Sc2Ge2Se5 [P-3m1, No. 164] / DFT (LDA) / calculated VBM–CBM gap: 0.63 eV
ordered SrZr0.25Ti0.75O3 [Pmmm, No. 47] / DFT-PBEsol / calculated VBM–CBM gap: 2.02 eV
Tl2BiSbS4 [C2/m, No. 12] / DFT-HSE06 / calculated VBM–CBM gap: 0.41 eV
Ba2NbTiO6 [P4/mmm, No. 123], sheared by +2.25% between the [100] and [001] axes / DFT-PBE / calculated VBM–CBM gap: 0.00 eV
Ge2As2Te5 [P-3m1, No. 164] / DFT-r2SCAN (remark: doubtful: the k-points may have missed a band edge, or a crossing of bands) / calculated VBM–CBM gap: 0.28 eV
ordered In0.5Ga0.25Al0.25N [P3m1, No. 156], -1% equibiaxial strain in (0001) / DFT (LDA) / calculated VBM–CBM gap: 0.48 eV
HfPtS2Se2 [P2/m], +1.12% shear strain between [001] and [010] / HSE03 / calculated VBM–CBM gap: 0.89 eV
MgFeO2 [C2/m] / DFT-PBEsol (remark: not the ground state) / calculated VBM–CBM gap: 0.00 eV
Sc2O2Se [I4/mmm], at 10 GPa / rev-vdW-DF2 / calculated VBM–CBM gap: 1.27 eV
InAl2BN4 [Cm, No. 8], external pressure of 6 GPa / PBE0@PBE / calculated VBM–CBM gap: 3.91 eV
antimony(III) telluride [R-3m, No. 166], external pressure of 4.5 GPa / r2SCAN+D3(BJ) / calculated VBM–CBM gap: 0.00 eV; vs measured: Sb2Te3 (R-3m) at ambient pressure: band gap = 0.3 eV (300 K)
ZrSn2S6, 2D sheet, +1% in-plane biaxial strain / HSE06@PBE / calculated VBM–CBM gap: 1.86 eV
ordered PbS0.25Se0.75 [P4/mmm, No. 123], [001] axis strained uniaxially by -4.5% / DFT-PBE / calculated VBM–CBM gap: 0.15 eV
wurtzite AlN [P63mc] / HSEsol / calculated VBM–CBM gap: 5.36 eV; vs measured: band gap = 6.2 eV (2H, direct)
ordered In0.5Al0.5As0.5Sb0.5 [Pm, No. 6] / B3PW91 (remark: doubtful: the run may have ended in a false, metastable or unconverged electronic or spin state) / calculated VBM–CBM gap: 0.20 eV
Au2PbS3 [Cc, No. 9] / DFT-PBE / calculated VBM–CBM gap: 0.32 eV
TaWMo [Amm2] / MS2 / calculated VBM–CBM gap: 0.00 eV
In2AlBi3 [P3m1, No. 156] / DFT-PBEsol / calculated VBM–CBM gap: 0.00 eV
niobium dioxide [R-3m, No. 166] / rVV10 / calculated VBM–CBM gap: 0.00 eV; vs measured: NbO2 (I41/a): band gap = 0.88 eV
ordered NiS0.5Se0.5 [R-3m, No. 166] / vdW-DF / calculated VBM–CBM gap: 0.00 eV
Ru4C [Pm-3m] / DFT (LDA) / calculated VBM–CBM gap: 0.00 eV
ordered CuIn0.5Ga0.5O2 [P-6m2, No. 187], [0001] axis strained uniaxially by +1.5% / PBE0 / calculated VBM–CBM gap: 2.30 eV
TiGeO4 [F-43m, No. 216], external pressure of 1.5 GPa / B3PW91 / calculated VBM–CBM gap: 6.36 eV
Pb2SnTi3O9 [P4/mmm] / PBE0 / calculated VBM–CBM gap: 3.08 eV
CuZnCl4 [P-4m2, No. 115], -1.5% equibiaxial strain in (001) / PBE+D3(BJ) / calculated VBM–CBM gap: 0.00 eV
cubic strontium stannate, in the CaSnO3 lattice / revTPSS / calculated VBM–CBM gap: 1.70 eV; vs measured: SrSnO3 (Pnma): optical gap = 3.88 eV (298 K, direct allowed, undoped sample, UV-visible absorption)
NaNbO3 [R3m], +1.6% uniaxial strain along [0001] / PBE0 / calculated VBM–CBM gap: 4.69 eV; vs measured: unstrained NaNbO3 (Pbcm): band gap = 3.48 eV
CdPb3O4, 2D sheet, +1.6% in-plane biaxial strain / GLLB-SC / calculated VBM–CBM gap: 3.29 eV
Ga3B3N5As [Cm] / HSE06@PBE / calculated VBM–CBM gap: 1.53 eV
NaMgBO3 [C2/c, No. 15], [100] axis strained uniaxially by -0.5% / DFT-PBEsol / calculated VBM–CBM gap: 3.70 eV
SZO [P63/mmc, No. 194] / RPBE / calculated VBM–CBM gap: 3.39 eV
ordered In0.5Ga0.5P [Cm, No. 8] / r2SCAN+D4 / calculated VBM–CBM gap: 1.15 eV; vs measured: In0.5Ga0.5P (alloy, F-43m): band gap = 1.9 eV (298 K, direct, random alloy (disordered Ga/In))